r2SCAN meta-GGA predicts that a (11-20)-oriented surface of YScAl2N4 in R3m (6.2-Å-thick slab) has an IP of 3.9 eV.

DFT (PBEsol) gives a (001)-oriented surface of CsYbI3 in Pnma (8.3-Å-thick slab) an IP of 3.6 eV.

r2SCAN meta-GGA predicts that a (100)-oriented surface of Ag2InGaTe4 in I-42m (15.7-Å-thick slab) has an IP of 4.7 eV.

r2SCAN+D3(BJ) predicts that an isolated sheet of Nb2Mo2O11 in R-3m (1 layer thick) has an IP of 9.1 eV.

DFT-LDA predicts that a (001)-oriented surface of HfSeTe in F-43m (10.9-Å-thick slab) has an IP of 5.4 eV.

SCAN+rVV10 gives an isolated sheet of MnS2 in P-3m1 (1 layer thick) an IP of 6.0 eV.

DFT-LDA gives a (101)-oriented surface of Sr2SbBr in I41/amd (11.6-Å-thick slab) an IP of 2.8 eV.

WC predicts that a (100)-oriented surface of K2MgGeS4 in I-42m (7.6-Å-thick slab) has an IP of 6.2 eV.

vdW-DF2 gives a (11-20)-oriented surface of CsMnInCl6 in P312 (9.8-Å-thick slab) an IP of 6.2 eV.

HSE06 hybrid DFT predicts that a (010)-oriented surface of ScSbTe3 in Pnma (4.2-Å-thick slab) has an IP of 5.9 eV.

r2SCAN+D3(BJ) predicts that an isolated sheet of IrSF in P3m1 (4-layer slab) (remark: doubtful: the smearing may have much effect on the result) has an IP of 3.9 eV.

WC gives an isolated sheet of ordered PtS1.5Se0.5 an IP of 6.1 eV.

PBEsol+D3(BJ) predicts that a (101)-oriented surface of alpha-cristobalite SiO2 in P41212 (12.3-Å-thick slab) has an IP of 8.3 eV. Experimentally, SiO2 (amorphous) has an ionisation energy of 9.4 eV.

r2SCAN+D3(BJ) predicts that an isolated sheet of ordered W0.2Mo0.8Se2 in Cm (2-layer slab) (remark: doubtful) has an IP of 5.3 eV.

DFT (PBEsol) gives a (100)-oriented surface of Rb2UO4 in I4/mmm (4.3-Å-thick slab) an IP of 3.9 eV.

DFT (PBEsol) predicts that the (010) surface of In3Al2P5 in Cm (8.1 Å film) has an IP of 5.5 eV.